{"formula": "(101) surface of α-cristobalite SiO2 with a single-silanol density of 4.9 nm⁻²", "case": "C atom (in C7H9Ru; bonded to 3 H and C) of the adsorbed product of the step O-H* + Ru(EtCp)(dmpd) → O-Ru(EtCp)* + Hdmpd (dmpd = 2,4-dimethylpentadienyl), adsorbate coverage of 0.61 per nm²", "xc": "r2SCAN ΔSCF on r2SCAN+rVV10 geometries", "remark": "not checked against measurements; the product may have lower forms", "core-level C 1s binding-energy shift (relative to C bonded to 3 H and C in gaseous Ru(EtCp)(dmpd), 1.52 Å from its heavy neighbour) [eV]": -0.08, "initial-state part of the C 1s shift (relative to C bonded to 3 H and C in gaseous Ru(EtCp)(dmpd), 1.52 Å from its heavy neighbour) [eV]": 0.46, "final-state (screening) part of the C 1s shift (relative to C bonded to 3 H and C in gaseous Ru(EtCp)(dmpd), 1.52 Å from its heavy neighbour) [eV]": -0.54}